SiO2 (amorphous, 4.1 surface OH per nm²), surface O atom (bonded to Si, and to Hf of the adsorbate; 0.5 Å below the adsorbate-free surface's top heavy atom; one of 2 alike) beside the adsorbed product of the step O-H* + O-HfBr3* → (O)2HfBr2* + HBr (earlier: HfBr4 binds at O-H and loses Br as HBr), surface coverage 0.69 nm⁻² by r2SCAN+rVV10 (remark: one small patch, and a learned potential made the glass; the surface is metastable, as it has a lower form; the product may have lower forms) -> bond length O-Si 1.62 Å, bond length O-Hf (to the adsorbate) 1.90 Å